DFT results

Calculations on P42/mnm FeGa3(001) on P63/mmc YCuO2(11-22) with r2SCAN+rVV10 with HSE06 band edges yield a valence-band offset (film minus the substrate) of 1.60 eV and a conduction-band offset (film minus the substrate) of -1.41 eV.
With r2SCAN+rVV10 with HSE06 band edges, we obtain for MoS$_2$(0001) [P6$_3$/mmc]/InP(110) [F$\bar{4}$3m], fit 3 a valence-band offset (film minus the substrate) of -0.0745 eV and a conduction-band offset (film minus the substrate) of -0.0102 eV.
With r2SCAN+rVV10 with HSE06 band edges, we obtain for P-3m1 MgBr2(0001) on P42/mnm SnO2(110), fit 3 a valence-band offset (film minus the substrate) of 1.07 eV and a conduction-band offset (film minus the substrate) of 3.68 eV.
With r2SCAN+rVV10 with HSE06 band edges, we obtain for LiTa$_3$O$_8$(110) [C2/c]/AlInAs$_2$(100) [P$\bar{4}$m2] [zincblende (110)] a valence-band offset (film minus the substrate) of -4.01 eV and a conduction-band offset (film minus the substrate) of -0.506 eV.